DFT results

Within r²SCAN, hexagonal RuMo (space group P6̄m2) is found to have a volume of 14.6 Å³ per atom.